At the r2SCAN+rVV10 level, Cu₂HfGa in P6₃/mmc shows a volume per atom of 14.7 Å³/atom.

At the r²SCAN level, ScRhZn in I4mm shows a compression modulus of 128 GPa.

At the r²SCAN level, an ordered InAs₀.₂₅P₀.₇₅(100) slab in P-43m shows a surface energy σ of 0.87 J m⁻².

According to HSE06+D3, Zn₃BeSe₄ in I-42m has a volume per atom of 20.6 Å³/atom.

At the r2SCAN+rVV10 level, Rb₈Na in I4/mmm shows a density of 1.54 g/cm3, a signed distance to the hull of all other phases (positive above) of 9 meV/atom, a cohesion energy of 0.85 eV atom⁻¹ and a DOS(EF) of 0.65 per eV per atom.

At the r²SCAN level, Bi₁₅Sc₁₆OsO₄₈ in P1 (remark: the magnetic order is undecided) shows a magnetization M of 0.01 μB/atom.

At the r2SCAN+rVV10 level, Zr₂TiO₆ in P4₂/mnm shows a density of 5.05 g/cm3, a signed distance to the hull of all other phases (positive above) of 75 meV/atom and a cohesion energy of 7.36 eV atom⁻¹.

According to r2SCAN+rVV10, ordered Cd₀.₂Zn₀.₈Se in I-4m2 has a G of 25 GPa and an elastic modulus of 67 GPa.

At the the study of doping limits (r2SCAN, against HSE06's band edges) level, HoVO₄ in I4₁/a shows a p-type Fermi-level pinning energy above the valence-band maximum of 1.24 eV and an upper limit of the Fermi level under n-type doping, measured down from the CBM of -0.304 eV.

At the r2SCAN+rVV10 level, a Th₄Ge₃N₂(31-1) slab in C2/m shows an E_vac − EF of 3.52 eV.

At the r2SCAN+rVV10 level, the (001) surface of Ca3MoO6 in P21/c shows a surface energy σ of 1.22 J m⁻².

At the r2SCAN+rVV10 level, Hg₂₄Zn₇NbSe₃₂ in I-42m shows a G of 15 GPa and an elastic modulus of 40 GPa.

According to G0W0 from r2SCAN (with r2SCAN's spin-orbit coupling added), ordered Bi₂Se₁.₅S₁.₅ in Pmc2₁ has a calculated Eg^dir (G0W0+SOC) of 1.19 eV and a calculated minimum direct gap minus fundamental gap from G0W0 with spin-orbit coupling of 0.00 eV.

According to r²SCAN, an orthorhombic ZnSiN₂(100) slab in Pna2₁ has an electron affinity χ from a semilocal functional of 2.55 eV and an E_vac − E_VBM (semilocal DFT) of 6.39 eV.

According to r2SCAN+rVV10, the (10-1) surface of RbSbF5 in P1 has a surface energy σ of 0.23 J m⁻².

According to r²SCAN, ZnInGaO₄ in R3m has a volume per atom of 11.7 Å³/atom.

According to r²SCAN, Ruddlesden-Popper Sr₄Fe₃O₁₀ has a volume per atom of 12.0 Å³/atom.

At the r2SCAN+rVV10 level, PdBr in R-3m shows a DOS(EF) of 0.432 per eV per atom.

According to r2SCAN+U, Sr2MnNbO6 in I4/m has a volume per atom of 12.5 Å³/atom.

At the r2SCAN+rVV10 level, CdBeSe2 in I-42d shows a hydrogenic donor binding energy of 31.4 meV, an effective donor Bohr radius aD of 24.6 Å and a static dielectric constant for point-charge screening of 9.3.

According to r²SCAN, LuScO2 in R-3m has a density of 6.60 g/cm3, a signed distance to the hull of all other phases (positive above) of 79 meV/atom, a cohesion energy of 6.65 eV atom⁻¹ and a DOS(EF) of 0.18 per eV per atom.

According to r²SCAN, a HoY₃(0001) slab in P6₃/mmc has an E_vac − EF of 3.58 eV.

At the r²SCAN level, the (121) surface of PbMg40Zn7N32 in Imm2 (remark: may be polar) shows a surface energy σ of 1.30 J m⁻².

At the r²SCAN level, a neutral sulfur vacancy defect (VS) in Zn₂AlAsS₂ in P3m1 (S-rich conditions) shows a formation enthalpy of 3.81 eV.